PET-OMat-S+D3(BJ) (machine-learned potential) run on In2Ga6Se5S3 [P3m1], -0.75% biaxial strain in the (0001) plane finished: volume = 24 Å³ per atom
r2SCAN meta-GGA run on Ga3AlO6 [R3] finished: hole mass (harmonic mean over directions) = 1.464 m_e
DFT (PBEsol) run on Au3Cu5In8 [P-3m1] finished: calculated band gap = 0.0 eV
PET-OMat-S+D3(BJ) (machine-learned potential) run on InVC2 [P63mc] finished: volume = 14 Å³ per atom
PBE0@PBE run on NbTaO5 [Pmm2], [010]–[100] shear strain: +3.6% finished: calculated band gap = 4.6 eV
DFT (PBE) run on TaTiSr2O6 [P4/mmm] finished: lattice constant a = 4.010 Å, lattice constant c = 8.033 Å, density = 6.428 g/cm³, mean distance to the nearest neighbour = 2.148 Å, shortest distance from Ta to its first shell of neighbours = 2.002 Å, longest distance from Ta to its first shell of neighbours = 2.005 Å
DFT (PBE) run on MnBi2P2I2 [R-3m], -1.5% biaxial strain in the (0001) plane finished: net magnetic moment = 0.7 μB per atom
DFT (PBE) run on VWO4 [I-4m2] finished: volume = 12 Å³ per atom
vdW-DF-C09 run on SnCdTeSe [P-6m2] finished: formation energy = -0.2 eV per atom
DFT (PBEsol) run on tetracobalt nitride [Pm-3m], +1.6% uniaxial strain parallel to [111] finished: net magnetic moment = 1.2 μB per atom
DFT (PBEsol) run on SnEuO2S [P4/mmm] finished: volume = 17 Å³ per atom
DFT (PBEsol) run on NiCoB [Fmmm] finished: density of states within about 0.2 eV of the Fermi level = 0.799 states/eV per atom, spin polarisation near the Fermi level = -16.25 %, largest spin moment on one atom = 0.577 μB
DFT (PBE) run on bismuth vanadium tetraoxide [P-4m2], at the lattice parameters of BiNbO4 finished: density of states within about 0.2 eV of the Fermi level = 0.485 states/eV per atom, spin polarisation near the Fermi level = 46.08 %, largest spin moment on one atom = 0.439 μB
PET-OMAD-S (machine-learned potential) run on ZrSnGe2 [P3m1] finished: elastic constant C44 = 20.59 GPa, Poisson's ratio (Hill average) = 0.434
GFN1-xTB (tight binding) run on In4SbAs3 [P-43m], +3% (001) biaxial strain finished: volume = 30 Å³ per atom
DFT (PBEsol) run on rock salt yttrium monoarsenide [Fm-3m], at the lattice parameters of YP (remark: without LO-TO splitting) finished: highest zone-center phonon frequency = 220 cm⁻¹
PET-MAD-S 1.6 (machine-learned potential) run on VTi2CN2 [C2/m], chemically ordered, Immm finished: volume = 9 Å³ per atom
PET-MAD-S 1.6 (machine-learned potential) run on Zr2W3Hf3C4 [P3m1], +1.2% (0001) biaxial strain finished: energy relative to the unstrained cell = 4.791 meV/atom, mean in-plane stress, positive in tension = 4.273 GPa
MACE-MPA-0 (machine-learned potential) run on zinc indium selenide [Fd-3m] finished: formation energy = -0.6 eV per atom
DFT (PBEsol) run on Tl2ZnHgBr6 [P4/mmm], at 4.5 GPa finished: volume = 27 Å³ per atom
bond-order (force field) run on Cd8Se3Te5 [Pm], Pm order with 54% unlike pairs finished: energy relative to the Pm order with 46% unlike pairs = -4.153 meV/atom
DFT (PBEsol) run on Cu4RbTe3 [P4/mmm], +1.5% (001) biaxial strain finished: volume = 23 Å³ per atom
r²SCANh run on Cd5S2Se2Te [I-4m2], +1.5% (100) biaxial strain finished: calculated smallest direct gap = 1.313 eV
PW91 run on Al4N3P [P3m1] finished: density of states within about 0.2 eV of the Fermi level = 0.054 states/eV per atom